Computed values

When gaseous LuH (name: lutetium monohydride) is calculated with PBE0-D3(BJ)//ωB97X-D3(BJ) (remark: not checked against measurements), the vertical ionisation energy (VIE) is 6.62 eV and the IE_ad is 6.60 eV.
When gaseous B(NHMe)3 (name: tris(methylamino)borane) is calculated with CCSD(T)//ωB97X-D3(BJ), the vertical ionisation energy (VIE) is 8.31 eV.
We ran PBE0-D3(BJ)//ωB97X-D3(BJ) on gaseous Si(NCO)4 (name: tetrakis(isocyanato)silane) (remark: not checked against measurements) and found that its vertical ionisation energy (VIE) is 10.76 eV, its IE_ad is 10.65 eV, its adiabatic electron affinity is 0.54 eV and its vertical detachment energy of the anion is 2.60 eV.
We ran PBE0-D3(BJ)//ωB97X-D3(BJ) on gaseous MgHCl (name: chlorohydridomagnesium) (remark: not checked against measurements) and found that its vertical ionisation energy (VIE) is 10.69 eV, its IE_ad is 10.28 eV, its adiabatic electron affinity is 0.64 eV and its vertical detachment energy of the anion is 1.27 eV.